Simulation summary

C4H8N2O2Se in P-1
functional: r2SCAN+rVV10
volume per atom: 9.5 Å^3/atom

HfSiGe2 in Amm2, no. 38
functional: r2SCAN+rVV10
average DOS within approximately ±0.2 eV of the Fermi level: 0.442 states/eV per atom

ScHf2Fe9 in R-3m, no. 166, -4.5% uniaxial strain along [0001]
functional: r2SCAN meta-GGA
average DOS within approximately ±0.4 eV of the Fermi level: 0.582 states/eV per atom
DOS spin polarization near E_F: -7.04 %
largest atomic spin magnetic moment: 2.429 μB

HfCdMg2 in P4/mmm, no. 123, on the lattice of TiCdMg2
functional: vdW-DF
average DOS within approximately ±0.2 eV of the Fermi level: 0.765 states/eV per atom
average v_F: 4.043 10⁵ m/s